Within PBEsol on HSE06 geometries, substitutional C on the N site next to substitutional C on the N site in hexagonal BN (at the measured lattice, charge -1, spin 1/2, about C2v symmetry, nucleus: N with 3 B at 1.43 to 1.46 Å, 2.53 Å from the atom with the most spin, mean of 2 alike) is found to have a ¹⁴N Fermi contact hyperfine constant of 0.20 MHz, a dipolar hyperfine coupling T of ¹⁴N (A∥ = A_iso + 2T) of 1.19 MHz, a ¹⁴N quadrupole coupling constant e²qQ/h of -0.55 MHz and a net spin within the atom's Voronoi cell of 0.023 electrons.